Simulation summary

1. SnZnCu2SSe3 in P1, substitutional bromine impurity at the sulfur site (Br_S), 1 out of 4: HSE06 (remark: doubtful) computed widest gap near the Fermi level 0.541 eV; vs expt.: Cu2ZnSn(S0.25Se0.75)4 (alloy, kesterite, I-4): optical gap 1.1 eV (film, solar cell absorber, S/(S+Se) ratio by EDS, external quantum efficiency)
2. AlIn3As2Sb2 in Amm2, neutral antimony-on-aluminum antisite defect (Sb_Al), calculated in a cell of 32 atoms: HSE12s+SOC computed widest gap near the Fermi level 0.389 eV, computed gap between filled and empty levels 0.389 eV
3. Hg3Zn3Se2Te4 in Pmm2, neutral Se vacancy (next to 4 Zn), 24-atom cell: GGA-PBEsol computed widest gap near the Fermi level 0.272 eV, computed gap between filled and empty levels 0.272 eV
4. WMn3O6 in R3, neutral oxygen-site vacancy (V_O) (site 2 of 2), calculated in a cell of 40 atoms: GW (G0W0 from r²SCAN) computed widest gap near the Fermi level 1.950 eV, computed gap between filled and empty levels 1.950 eV
5. SbTeBr in C2/m, substitutional phosphorus impurity at the tellurium site (P_Te), 1 out of 12: vdW-DF computed widest gap near the Fermi level 0.843 eV, computed gap between filled and empty levels 0.000 eV
6. In2ZnGeO6 in C2/m, neutral germanium-on-indium antisite defect (Ge_In), calculated in a cell of 40 atoms: HSE06 computed widest gap near the Fermi level 2.118 eV, computed gap between filled and empty levels 0.000 eV
7. ReCs3O4 in Imm2: GGA-PBEsol (remark: doubtful) computed widest gap near the Fermi level 1.837 eV
8. magnesium orthosilicate (Mg2SiO4) in P-3m1, substitutional antimony impurity at the silicon site (Sb_Si), 1 out of 6: HSE06 computed widest gap near the Fermi level 2.927 eV, computed gap between filled and empty levels 1.474 eV, net spin moment of the cell 1 μB, largest spin moment on one atom 0.303 μB; vs expt.: undoped Mg2SiO4 (forsterite, olivine, Pnma): band gap 8.8 eV (approximate)
9. CuInCr4S8 in F-43m, Cl substituting for S (next to 3 Cr and 1 In), 1 in 16: B3PW91 (remark: doubtful: the moment doesn't fit the electron count, so bands are partly filled on this k-mesh) computed widest gap near the Fermi level 1.027 eV, computed gap between filled and empty levels 0.000 eV, net spin moment of the cell 24.5 μB, largest spin moment on one atom 3.183 μB
10. chalcopyrite CuBSe2, substitutional tungsten impurity at the copper site (W_Cu), 1 out of 8: r²SCAN computed widest gap near the Fermi level 0.320 eV, computed gap between filled and empty levels 0.000 eV
11. Mg2CuGaS4 in I-42m: HISS computed widest gap near the Fermi level 3.674 eV, computed gap between filled and empty levels 3.674 eV
12. RuLaBa2O6 in R-3, neutral cobalt in an interstitial position (Co_i), calculated in a cell of 30 atoms: HSE06 (remark: not the ground state) computed widest gap near the Fermi level 1.279 eV, computed gap between filled and empty levels 0.000 eV, net spin moment of the cell 8 μB, largest spin moment on one atom 1.609 μB
13. Fr2CoF6 in Fm-3m, Cs substituting for Fr, 25% Cs: TPSSh (remark: doubtful: the run may have ended in a false, metastable or unconverged electronic or spin state) computed widest gap near the Fermi level 2.062 eV, computed gap between filled and empty levels 2.062 eV, net spin moment of the cell 2 μB, largest spin moment on one atom 0.990 μB
14. Zn3Cd3Mg2O8 in Pm, neutral oxygen-site vacancy (V_O) (site 2 of 8), calculated in a cell of 32 atoms: GW (G0W0 from r²SCAN) computed widest gap near the Fermi level 1.590 eV, computed gap between filled and empty levels 1.590 eV
15. Ga2SeS in Pmn21: rVV10 computed widest gap near the Fermi level 0.705 eV, computed gap between filled and empty levels 0.705 eV
16. ordered Cd0.875Hg0.125Se in P3m1, substitutional arsenic impurity at the selenium site (As_Se) (site 4 of 8), 1 out of 24: HSE06 computed widest gap near the Fermi level 0.803 eV, computed gap between filled and empty levels 0.000 eV